Task: estimate the r²SCAN result for NaScGe₂O₆ pyroxene.
Answer: density 4.14 g/cc, ΔE vs. competing phases -36 meV atom⁻¹ and cohesive energy per atom 5.42 eV/atom

Q: What does r2SCANh give for Ba₃HfSnS₇ (P6₃)?
A: The theoretical band gap Eg is 1.6 eV.